Calculated properties

MACE-MPA-0 (machine-learned potential) run on Li2H2Zn2C2SeO7 (space group Cm, #8), far configuration finished: binding energy Eb of the defect pair (negative for attraction) = -0.378 eV
MACE-MPA-0 (machine-learned potential) run on Ba4Te2PS7 (space group Cm, #8), middle dopant–dopant configuration finished: binding energy Eb of the defect pair (negative for attraction) = -0.531 eV
OFR2 run on CdIn7P4As3Sb (space group P1, #1), middle dopant–dopant configuration (remark: doubtful: it includes the strain energy of another functional's geometry) finished: binding energy Eb of the defect pair (negative for attraction) = 0.063 eV
LDA run on Mg5SbZn3S9 (space group P1), middle pair (remark: doubtful: it includes the strain energy of another functional's geometry) finished: binding energy Eb of the defect pair (negative for attraction) = -0.272 eV
HSE run on Mg7AuC12 (space group P1, #1), closely spaced impurity pair (remark: doubtful: it includes the strain energy of another functional's geometry) finished: binding energy Eb of the defect pair (negative for attraction) = -0.640 eV
GGA-PBEsol run on In3Ga2AlGeSb5 (space group Fmm2, #42), middle dopant–dopant configuration (remark: doubtful) finished: binding energy Eb of the defect pair (negative for attraction) = -0.024 eV
LDA run on Ni7SiAl8 (space group Cmmm), middle pair (remark: doubtful: it includes the strain energy of another functional's geometry) finished: binding energy Eb of the defect pair (negative for attraction) = 0.308 eV
PET-OMAD-S (machine-learned potential) run on Mg2Hg3Zn2SbTe6 (space group P1, #1), closely spaced impurity pair (remark: doubtful: the cells may differ in a second way, such as a distortion that only some of them made, so their differences needn't come from the stated change) finished: binding energy Eb of the defect pair (negative for attraction) = -0.140 eV